When a neutral N vacancy (site 4 of 5) in In2Al3N5 (R3m) (40-atom cell) is calculated with r2SCAN+D3(BJ)-ATM (remark: doubtful), the net μ_spin per cell is 0.500 μB and the largest atomic spin magnetic moment is 0.018 μB.
We ran DFT-r2SCAN on As substituting for Te in Ga2Se2Te (I41md) (1 in 6) and found that its net μ_spin per cell is 1 μB and its largest atomic spin magnetic moment is 0.450 μB.